compound, symmetry, case, measured, functional, remark, calculated smallest valence-to-conduction band gap at the same k-point [eV]
ordered Mg0.2Cd0.4Zn0.4Se (11-20), R3m, 8.3 Å thin film, -, HSE06, -, 2.642
KGaPo2, I4/mcm, -, -, HSE12, -, 1.460
CaZnAs (010), C2/m, 8.4 Å thin film, -, HSE12s, -, 1.126
SrPb4Se5 (010), Immm, 6.1 Å thin film, -, r2SCAN, -, 1.634
SrHOCl, P63mc, -, -, HISS, -, 7.318
Hf2N2O (100), C2/m, 11.1 Å thin film, -, PBEsol, -, 2.143
PdP2S6, C2, "2D sheet, 2 layers thick", -, LDA, -, 0.874
Ag2InBS4 (100), I-4, 11.1 Å thin film, -, HSE06, -, 2.429
ordered In0.5Al0.5S (110), C2/m, 10.1 Å thin film, -, HSE06, -, 0.922
CsAu2P, Cmcm, -, -, BLYP, -, 1.219
BeZn4Se3Te2 (100), Imm2, 8.1 Å thin film, -, r2SCAN, -, 2.210
Na2TiTeO6 (11-20), R-3, 8.1 Å thin film, -, HSE06, -, 3.623
ScTaCo2Bi2, Pmn21, "(100) surface, 8.6 Å film", -, LDA, doubtful: the gap is so narrow that the bands may be crossed or inverted, 0.133
SiTe, Cmc21, "sheet, 2 layers", -, HISS+SOC, -, 1.376
orthorhombic-I HfO2, Pbca, -, HfO2 (phase not stated): smallest direct gap 5.9 eV, HISS+SOC, -, 7.010
Cd3S2Te (11-20), P3m1, 10.7 Å thin film, -, HSE06, -, 1.941
SrCaZnAs2 (010), Cmc21, 8.2 Å thin film, -, HSE06, -, 0.964
In6HgTe4 (110), P-1, 4.0 Å thin film, -, HSE06, -, 1.293
YInSnBr6, P312, "(11-20) surface, 3.7 Å film", -, LDA, -, 2.481
CsCl-type CsH (110), -, 7.9 Å thin film, CsH (Fm-3m): band gap 4.4 eV (at zero pressure), PBEsol, -, 2.505
Y2SSeH2, P-3m1, "(11-20) surface, 7.5 Å film", -, r2SCAN+rVV10, -, 2.427
BeCu2I4 (101), I-42m, 21.0 Å thin film, -, r2SCAN+D4, -, 2.957
FrLuS2 (11-20), R-3m, 7.9 Å thin film, -, HSE06, -, 3.078
ordered Hg0.25Zn0.75S0.25Te0.75, Amm2, -, -, HSE06, -, 0.968